Calculated properties

gaseous AlF3 (name: aluminium trifluoride) was studied in ωB97M-V//ωB97X-D3(BJ), where its energy change of the cation on relaxation from the neutral geometry equals -0.66 eV and its ΔE_relax (anion, neutral geometry → anion geometry) equals -0.67 eV.
gaseous InMe2(SiH3) (name: dimethyl(silyl)indium) was studied in ωB97M-V//ωB97X-D3(BJ), where its energy change of the cation on relaxation from the neutral geometry equals -0.91 eV and its ΔE_relax (anion, neutral geometry → anion geometry) equals -0.48 eV.
Within ωB97M-V//ωB97X-D3(BJ), gaseous Ru(C6H6)(chd) (name: (benzene)(1,3-cyclohexadiene)ruthenium) is found to have an energy change of the cation on relaxation from the neutral geometry of -0.64 eV.
Within ωB97M-V//ωB97X-D3(BJ), gaseous InMe(SiH3) (name: methyl(silyl)indium) is found to have an energy change of the cation on relaxation from the neutral geometry of -0.96 eV and a ΔE_relax (anion, neutral geometry → anion geometry) of -0.54 eV.
Within ωB97M-V//ωB97X-D3(BJ), gaseous BH(NEtMe) (name: (ethylmethylamido)hydridoboron) is found to have an energy change of the cation on relaxation from the neutral geometry of -1.27 eV.
gaseous AsO2 (name: arsenic dioxide) was studied in ωB97M-V//ωB97X-D3(BJ) (remark: spin-contaminated), where its energy change of the cation on relaxation from the neutral geometry equals -0.91 eV.
Within ωB97M-V//ωB97X-D3(BJ), gaseous SeHI (name: hydridoiodoselenium) is found to have an energy change of the cation on relaxation from the neutral geometry of -0.05 eV and a ΔE_relax (anion, neutral geometry → anion geometry) of -1.10 eV.
Within ωB97M-V//ωB97X-D3(BJ), gaseous WMe6 (name: hexamethyltungsten) is found to have an energy of the rearranged cation relative to the cation at the neutral geometry of -2.87 eV and a ΔE_relax (anion, neutral geometry → anion geometry) of -0.41 eV.
Within ωB97M-V//ωB97X-D3(BJ), gaseous InCl(OH) (name: chloro(hydroxo)indium) is found to have an energy change of the cation on relaxation from the neutral geometry of -1.01 eV and a ΔE_relax (anion, neutral geometry → anion geometry) of -0.62 eV.
Within ωB97M-V//ωB97X-D3(BJ), gaseous ZnMe(NiPr2) (name: (diisopropylamido)(methyl)zinc) is found to have an energy change of the cation on relaxation from the neutral geometry of -0.23 eV.
Within ωB97M-V//ωB97X-D3(BJ), gaseous Hdmap (name: 1-dimethylamino-2-propanol) is found to have an energy change of the cation on relaxation from the neutral geometry of -1.19 eV.
gaseous MoCl2(CO)2 (name: dicarbonyldichloromolybdenum) was studied in ωB97M-V//ωB97X-D3(BJ), where its energy change of the cation on relaxation from the neutral geometry equals -0.46 eV and its ΔE_relax (anion, neutral geometry → anion geometry) equals -0.41 eV.
Within ωB97M-V//ωB97X-D3(BJ), gaseous SbF2Br (name: bromodifluoroantimony) is found to have an energy change of the cation on relaxation from the neutral geometry of -0.33 eV and a ΔE_relax (anion, neutral geometry → anion geometry) of -1.39 eV.
gaseous ReO2Me (name: methyldioxorhenium) was studied in ωB97M-V//ωB97X-D3(BJ), where its energy change of the cation on relaxation from the neutral geometry equals -0.27 eV and its ΔE_relax (anion, neutral geometry → anion geometry) equals -0.67 eV.
gaseous InH2(NH3) (name: amminedihydridoindium) was studied in ωB97M-V//ωB97X-D3(BJ), where its energy change of the cation on relaxation from the neutral geometry equals -1.01 eV and its E⁻(R_anion) − E⁻(R_neutral) for an anion made of weakly interacting fragments equals -0.66 eV.
gaseous GaMe(SiMe3) (name: methyl(trimethylsilyl)gallium) was studied in ωB97M-V//ωB97X-D3(BJ), where its energy change of the cation on relaxation from the neutral geometry equals -0.97 eV and its ΔE_relax (anion, neutral geometry → anion geometry) equals -0.52 eV.
Within ωB97M-V//ωB97X-D3(BJ), gaseous AsHI (name: hydridoiodoarsenic) is found to have an energy change of the cation on relaxation from the neutral geometry of -0.07 eV and a ΔE_relax (anion, neutral geometry → anion geometry) of -0.11 eV.
Within ωB97M-V//ωB97X-D3(BJ), gaseous ZrMeCl (name: chloro(methyl)zirconium) (remark: a ground state's spin is unsure; not a one-electron transition, so may not be a spectrum's first strong band) is found to have an energy change of the cation on relaxation from the neutral geometry of -0.23 eV.
Within ωB97M-V//ωB97X-D3(BJ), gaseous TiCl3(NSi2H6) (name: trichloro(disilylamido)titanium) (remark: the ion is at best metastable) is found to have an energy change of the cation on relaxation from the neutral geometry of -0.65 eV.
Within ωB97M-V//ωB97X-D3(BJ), gaseous HOBr (name: hypobromous acid) is found to have an energy change of the cation on relaxation from the neutral geometry of -0.16 eV and an E⁻(R_anion) − E⁻(R_neutral) for an anion made of weakly interacting fragments of -1.66 eV.
gaseous Zn(vinyl)2 (name: divinylzinc) was studied in ωB97M-V//ωB97X-D3(BJ), where its energy change of the cation on relaxation from the neutral geometry equals -0.50 eV.
gaseous OsF5 (name: osmium pentafluoride) was studied in ωB97M-V//ωB97X-D3(BJ), where its energy change of the cation on relaxation from the neutral geometry equals -0.85 eV and its ΔE_relax (anion, neutral geometry → anion geometry) equals -0.76 eV.
Within ωB97M-V//ωB97X-D3(BJ), gaseous W(CO)(N2) (name: carbonyl(dinitrogen)tungsten) (remark: a ground state's spin is unsure) is found to have an energy change of the cation on relaxation from the neutral geometry of -0.21 eV.
gaseous MoCl2(CO) (name: carbonyldichloromolybdenum) was studied in ωB97M-V//ωB97X-D3(BJ) (remark: a ground state's spin is unsure), where its energy change of the cation on relaxation from the neutral geometry equals -0.61 eV and its ΔE_relax (anion, neutral geometry → anion geometry) equals -0.28 eV.
gaseous SnF(dmamp) (name: (1-dimethylamino-2-methyl-2-propoxo)fluorotin) was studied in ωB97M-V//ωB97X-D3(BJ), where its energy change of the cation on relaxation from the neutral geometry equals -0.47 eV.
Within ωB97M-V//ωB97X-D3(BJ), gaseous GaI2 (name: gallium diiodide) is found to have an energy change of the cation on relaxation from the neutral geometry of -0.94 eV and a ΔE_relax (anion, neutral geometry → anion geometry) of -0.73 eV.
gaseous ZnEt2(OMe2) (name: (dimethyl ether)diethylzinc) was studied in ωB97M-V//ωB97X-D3(BJ), where its energy change of the cation on relaxation from the neutral geometry equals -0.74 eV.
gaseous Si(GeH3)Cl3 (name: trichloro(germyl)silane) was studied in ωB97M-V//ωB97X-D3(BJ), where its energy change of the cation on relaxation from the neutral geometry equals -0.87 eV.
gaseous GeH3Cl (name: chlorogermane) was studied in ωB97M-V//ωB97X-D3(BJ), where its energy change of the cation on relaxation from the neutral geometry equals -0.29 eV.
Within ωB97M-V//ωB97X-D3(BJ), gaseous GeMe3(tBu) (name: (tert-butyl)trimethylgermane) is found to have an energy change of the cation on relaxation from the neutral geometry of -0.99 eV.
Within ωB97M-V//ωB97X-D3(BJ), gaseous Ga(NCO)2 (name: bis(isocyanato)gallium) is found to have an energy change of the cation on relaxation from the neutral geometry of -1.17 eV and a ΔE_relax (anion, neutral geometry → anion geometry) of -0.72 eV.
gaseous Mo(CO)4(SMe2) (name: tetracarbonyl(dimethyl sulfide)molybdenum) was studied in ωB97M-V//ωB97X-D3(BJ), where its energy change of the cation on relaxation from the neutral geometry equals -0.33 eV and its ΔE_relax (anion, neutral geometry → anion geometry) equals -0.11 eV.